| crystal | space group | system | method | result |
|---|---|---|---|---|
| Pb2SSe | - | 2D sheet, uniaxial strain ε_xx = +4%, x ∥ shortest lattice vector | GGA-PBEsol | energy relative to the unstrained structure 7.922 meV atom⁻¹; σ_2D (uniaxial, tensile positive) 1.434 N/m |
| Zn2Mg3O5 | R-3m | uniaxial strain ε = +3% along [0001] | MACE-MPA-0+D3(BJ) (machine-learned potential) | energy relative to the unstrained structure 7.345 meV atom⁻¹; σ (uniaxial, tension positive) 8.264 GPa |